Calculated properties

| crystal | symmetry | functional | result |
|---|---|---|---|
| B2 W3 | C2/m, #12 | r2SCAN meta-GGA | density 16.22 g/cm³; cohesive energy 7.47 eV/atom; states at Fermi level 0.377 per eV per atom |
| Ba3 La1 O12 Sn4 | Im-3m, #229 | r2SCAN meta-GGA | net moment 0.00 μB per atom |
| B1 InN | - | r2SCAN meta-GGA | net moment 0.00 μB per atom |
| Ge1 Na2 S3 | P2<sub>1</sub>/c, #14 | evGW0 from r2SCAN | least direct gap by evGW0 4.72 eV |